Q: What does ωB97M-V//ωB97X-D3(BJ) give for the ligand redistribution BBr3(g) + Al(CH3)3(g) → BBr2CH3(g) + Al(CH3)2Br(g) (remark: not checked against measurements)?
A: The activation enthalpy at 298 K relative to the separated reactants on the singlet surface is 0.7 kJ/mol.

Q: What does transition-state theory on optB88-vdW//r2SCAN+rVV10 give for the reaction O-H* + HfCl4 → O-HfCl3* + HCl at a full inhibitor layer of (dimethylamino)trimethylsilane (bound by SiMe3(NMe2) + H* → SiC3H9* + C2H7N; 2.5 per nm²) on amorphous Si2N2O with 1.7 NH2, 3.4 OH and 3.4 NH per nm² (1.18 nm² cell, gas at 10 Pa) (remark: not checked against measurements; from a constrained structure, not a true saddle; its edge-sharing tetrahedra may be unusually reactive; one patch of a glass that a learned potential made; the slab has a lower form; with estimated vibrations)?
A: The log10 of the net rate per site in s⁻¹ at 150 °C, for this reaction in the absence of competing ones is -22.0, the log10 of the net rate per site in s⁻¹ at 250 °C, for this reaction in the absence of competing ones is -18.0 and the log10 of the net rate per site in s⁻¹ at 350 °C, for this reaction in the absence of competing ones is -15.4.

Q: What does DFT-r2SCAN give for B on C's site in 4H-SiC [P63mc] (4H polytype, quasi-cubic (k) C site, neutral, 1 unpaired electron) (remark: rough, as its electronic state depends on the k-points)?
A: The B displacement from the ideal lattice site is 0.05 Å.

Q: What does CCSD(T)//ωB97X-D3(BJ) give for gaseous TaHCl (name: chlorohydridotantalum) (remark: not checked against measurements; a ground state's spin is unsure)?
A: The vertical IP is 7.74 eV, the adiabatic ionization energy is 7.48 eV, the EA_v is 1.30 eV, the adiabatic electron affinity is 1.46 eV and the vertical detachment energy of the anion is 1.59 eV.

Task: estimate the r2SCAN-D4//ωB97X-D3(BJ) result for electron-impact ion-pair formation from gas-phase NHCl giving NH⁺ and Cl⁻ (remark: not checked against measurements; a ground state's spin is unsure).
Answer: Eth (thermochemical, 0 K) 12.83 eV

Q: What does r2SCAN+rVV10 give for the reaction HfCp(NMe2)3 → Hf(C5H5)(NMe2)2* + NMe2* (HfCp(NMe2)3 = (cyclopentadienyl)tris(dimethylamido)hafnium) at a full inhibitor layer of ethanol (bound by EtOH → C2H5O* + ½ H2; 5.7 per nm²), less one molecule per cell, on bare (0001) face of ruthenium (A = 1.57 nm² per cell) (remark: an unconfirmed saddle; the inhibitors move aside, over an unknown barrier)?
A: The reacting Hf···N separation at the transition state is 2.40 Å and the reacting N···Ru separation at the transition state is 3.05 Å.

Task: estimate the PBEsol on HSE06 geometries result for the point defect O_i in alpha-quartz SiO2 [P3221] (charge -1, spin 1/2, about C1 symmetry, nucleus: O with 2 Si at 1.69 to 1.80 Å, part of the defect, 1.98 Å from the atom with the most spin).
Answer: ¹⁷O isotropic hyperfine coupling constant -11.1 MHz, electron–nuclear dipolar coupling constant T for ¹⁷O (A∥ = A_iso + 2T) -76.5 MHz and atomic spin population (Voronoi partitioning) 0.457 electrons

Q: What does r2SCAN-D4/SMD//B3LYP-D4 give for the reaction HF + Ge(OH)3(OSiH3) → SiH3(OH) + GeF(OH)3 in aqueous solution (non-ionized species at 1 mol·L⁻¹ in pure water, solvent not modeled explicitly) (remark: checked against only a few measurements; the continuum hydrates HF too weakly)?
A: The Gibbs free energy change for the reaction at 25 °C is -24.2 kJ/mol.

Task: estimate the optB88-vdW//rev-vdW-DF2 result for the loss of C2H5* from Zn(C2H5)* to leave Zn* on the Cu(111) facet (remark: the same calculation in rev-vdW-DF2 missed its lab check).
Answer: intrinsic activation energy of the surface step, from the adsorbed reactant 0.96 eV

Q: What does binary-encounter-Bethe (BEB) theory on Hartree-Fock orbitals with an ωB97M-V threshold give for gaseous Al(SiCl3)Cl2 (name: dichloro(trichlorosilyl)aluminium) (remark: not checked against measurements)?
A: The 12 eV total electron ionisation (EI) cross-section is 0.235 Å², the 15 eV total electron ionisation (EI) cross-section is 1.85 Å², the 20 eV total electron ionisation (EI) cross-section is 6.83 Å², the 30 eV total electron ionisation (EI) cross-section is 13.5 Å², the 50 eV total electron ionisation (EI) cross-section is 18.8 Å² and the 70 eV total electron ionisation (EI) cross-section is 19.7 Å².

Task: estimate the DFT-HSE06 result for the point defect V_Ga in zinc-blende GaP [F-43m] (charge -2, spin 1/2, about C3v symmetry, nucleus: P with 4 Ga at 2.36 to 2.39 Å, 3.83 Å from the atom with the most spin, mean of 3 alike).
Answer: atomic spin population (Voronoi partitioning) 0.041 electrons, site-projected net spin of s character (PAW sphere) 0.003 electrons and atomic p spin population ρp (PAW sphere) 0.024 electrons

Task: estimate the DFT-r2SCAN result for a substrate-free layer, 1.07 nm thick, parallel to the (001) plane of orthorhombic TiSi2 [Fddd] (short axis a, long axis c, 5 layers of atoms, ordered O adsorption on the top surface only, areal density 5.1 at./nm², temperature 300 K, transport direction [100]) (remark: not checked against measurements).
Answer: G_ball/W 6.10 G₀/nm, area-specific ballistic conductance G_bal/A 0.444 ×10¹⁵ S/m², ballistic G/A as a fraction of the bulk value 0.663 and σ/σ_bulk in the constant relaxation time approximation with τ = τ_bulk 0.381

Task: estimate the TASK result for a V_Si defect in the near-interface region of SiO2-on-Si0.75Ge0.25(001) with Si0.75Ge0.25 pseudomorphically strained to Si (distance into Si0.75Ge0.25 from interface 2: 3.3 Å, first coordination shell of 1 Ge and 3 Si) (remark: one site in one model; one charge is only metastable; the defect moves or rebonds away from this site; a nearby site is lower; a lower state of another sort isn't counted; not converged with the cell's size; the same calculation in HSE06 missed its lab check).
Answer: Et − Ev (+2/+1), Si0.75Ge0.25 -0.11 eV and Et − Ev (+2/0), Si0.75Ge0.25 -0.25 eV

Task: estimate the r2SCAN+rVV10 result for HfI4 adsorbed on beta-Si3N4 (0001) with 6.0 OH and 6.0 NH groups per nm² (A = 1.50 nm² per cell) (remark: not checked against measurements; includes a surface proton's move; the slab has a lower form).
Answer: adsorption energy for molecular (undissociated) adsorption, negative if favourable -1.59 eV

Q: What does r2SCAN+rVV10 give for the reaction Ge2H6(g) → GeH3* + GeH3* (dissociative adsorption) at the two atoms of one dimer (bare Si and bare Si) on Si(001)-(2×1):H with one Ge atom immediately below the reaction site, which is itself not part of the H coverage (A = 2.36 nm² per surface cell)?
A: The ΔE_ZPE of adsorption, prior to reaction is 0.01 eV and the zero-point energy correction to the reaction energy from the separated reactants to the product is 0.03 eV.

Q: What does r2SCAN on r2SCAN+rVV10 geometries give for a surface O atom (bonded to 3 Zn, and to Si of the adsorbate; 1.6 Å below the adsorbate-free surface's top heavy atom) beside intact adsorbed SiHCl3 on bare amorphous InGaZnO4 (coverage 0.86 per nm²) (remark: one small patch, and a learned potential made the glass; partly dissociated, with a bond stretched by over 18%; at best metastable, as a reacted form is lower)?
A: The ground-state Bader charge of O is -1.47 e and the final-state partial charge on O from Bader analysis, including the charge of the core hole is -0.90 e.

Task: estimate the r2SCAN+rVV10//rev-vdW-DF2 result for the reaction IrCp(CO)* → Ir(Cp)* + CO* on Ir(111) (remark: the same calculation in rev-vdW-DF2 missed its lab check).
Answer: intrinsic activation energy of the surface step, from the adsorbed reactant 0.03 eV

Q: What does scalar-relativistic CCSD(T) give for a free pair of neutral nitrogen and germanium atoms (lowest-lying state found, classical elastic scattering, repulsive part of the interaction, vs. relative kinetic energy) (remark: not checked against measurements)?
A: The momentum transfer cross-section σmt at a collision energy of 100 eV is 2.32 Å², the momentum transfer cross-section σmt at a collision energy of 300 eV is 1.29 Å², the momentum transfer cross-section σmt at a collision energy of 1000 eV is 0.608 Å² and the momentum transfer cross-section σmt at a collision energy of 3000 eV is 0.266 Å².

Q: What does HSE06-D3(BJ)//r2SCAN+rVV10 give for the reaction Ge2H6(g) → GeH3* + GeH3* (dissociative adsorption) at two bonded surface atoms (bare Si and bare Si) on otherwise hydrogen-covered silicon (110) surface (A = 1.25 nm² per surface cell) (remark: not checked against measurements; other bonds change too; the product isn't quite the equation's)?
A: The E(product) − E(separated reactants) is -1.36 eV.

Task: estimate the RPBE//rev-vdW-DF2 result for the reaction MoH2(Cp)* → MoH(Cp)* + H* on Si-terminated tetragonal MoSi2(112) (remark: this method puts whole depositions too far uphill).
Answer: ΔEr (each adsorbed species calculated separately) -1.01 eV

Q: What does transition-state theory on ωB97M(2)//PBE0-D3(BJ) give for the gas-phase reaction SiH3(NiPr2) + H2O → SiH3(OH) + HNiPr2 (remark: not checked against measurements; the barrier from the reactants' complex may be much higher)?
A: The log10(k′/s⁻¹), with k′ the pseudo-first-order rate constant at 100 Pa co-reactant and 200 °C is -6.8, the log10(k′/s⁻¹), with k′ the pseudo-first-order rate constant at 100 Pa co-reactant and 300 °C is -5.3 and the log10(k′/s⁻¹), with k′ the pseudo-first-order rate constant at 100 Pa co-reactant and 400 °C is -4.3.

Q: What does LC-ωPBE-D3(BJ)/SMD//B3LYP-D4 with no outer waters give for the aqueous conversion of [Cu(NO3)(H2O)3] (tetrahedral, singlet, ligand bound by 1 O) to [Cu(NO3)(H2O)] (linear, singlet, ligand bound by 1 O) (balanced by liquid water; ligand, in any protonation state: nitrate) (remark: not checked against measurements)?
A: The standard Gibbs energy change at 25 °C is -15.9 kJ/mol.

Q: What does DFT-HSE06 give for a Si dangling bond (backed by three Si, a centre of the Pb family) near the interface of structural model 2 of the Si(001)/SiO2 interface (1.1 Å from interface 1 on the Si side) (remark: one site in one model; this method missed its lab check)?
A: The isotropic Si-29 hyperfine coupling constant of the atom with the largest spin density, charge state 0 is -230.9 MHz.

Task: estimate the DFT-r2SCAN result for Cl substituting for Ni at the coincidence interface of Si-terminated NiSi2(111) with Ti-terminated TiN(111) (substituting on the most compressed Ni site, one solute atom per 0.88 nm², matched at 7:12 surface cells, rotated by 10.9°, TiN strained by -2.8% and -2.8%) (remark: not checked against measurements; an idealized interface, with no sites tried inside the TiN; the solute relaxes over 1 Å off that site).
Answer: segregation energy E_seg (zero: solute substituting in bulk NiSi2, negative: bound) -2.87 eV

Task: estimate the ωB97X-D3(BJ) result for the transition state of the gas-phase abstraction Al(C2H5)3 + CH3 → Al(CH3CH)(C2H5)2 + CH4 (doublet path).
Answer: imaginary frequency ν‡ (absolute value) 1484 cm⁻¹, Hirshfeld charge of the first reactant fragment 0.01 e and excess of spin-up over spin-down electrons on the first reactant's atoms 0.43

Q: What does DFT-HSE06 give for interstitial Ni in rutile TiO2 [P42/mnm] (remark: a lower state may be missing; this method missed its lab check on levels)?
A: The photoluminescence linewidth at 300 K for recombination of a conduction-band electron with the defect in charge state +3 is 0.71 eV.

Task: estimate the detailed balance with unit sticking on RPBE//rev-vdW-DF2 result for CH3NH2 on the mixed cobalt/silicon-terminated CoSi (100) surface (remark: the same calculation in rev-vdW-DF2 missed its lab check on binding energies).
Answer: log10(k_des/s⁻¹) at 200 °C 9.0, log10(k_des/s⁻¹) at 300 °C 10.3 and log10(k_des/s⁻¹) at 400 °C 11.2

Q: What does r2SCAN on r2SCAN+rVV10 geometries give for an N atom (bonded to 2 C and Si, and to Si of the surface; one of 2 alike) of intact adsorbed SiH2(NMe2)2 on uncovered (111) face of CoSi2 with a terminal silicon–cobalt–silicon trilayer (coverage = 0.91/nm2) (remark: partly dissociated, with a bond stretched by over 18%)?
A: The ground-state Bader charge of N is -1.59 e, the final-state partial charge on N from Bader analysis, including the charge of the core hole is -1.38 e and the number of electrons gained by the adsorbate on core-hole formation from Bader analysis, which overestimates the charge transfer is 0.50.

Task: estimate the DFT-r2SCAN result for Cl on O's site in amorphous In-Ga-Zn oxide (In:Ga:Zn = 1:4:1) (at an O site originally bonded to Ga at 1.91 Å, Zn at 1.92 Å, In at 2.44 Å, Fermi level at the conduction band minimum, against ½Cl2 and ½O2) (remark: a learned potential made the glass; not checked against measurements; one site in one model).
Answer: formation energy at charge +1 1.09 eV

Q: What does DFT-PBEsol give for monoclinic (P21/c) ZrO2 with Nd on 18.8% of the cation sites and compensating vacancies on 4.69% of the O sites (stress-free, one quasi-random Zr26Nd6O61 cell)?
A: The ⟨ε^S⟩, static relative permittivity is 21.4, the lowest principal static κ at fixed strain is 18.8, the intermediate principal clamped static permittivity ε^S is 21.8 and the largest principal static dielectric constant at fixed strain is 23.7.

Task: estimate the r2SCAN-D4//ωB97X-D3(BJ) result for the gas-phase dissociative electron attachment e⁻ + SnMe(OH)2 → SnMe(OH) + OH⁻ (remark: not checked against measurements).
Answer: Eth (thermochemical, 0 K) 0.90 eV

Task: estimate the DFT-r2SCAN result for Sb on Al's site in zinc-blende AlAs [F-43m] (charge +2).
Answer: Sb displacement from the ideal lattice site 0.01 Å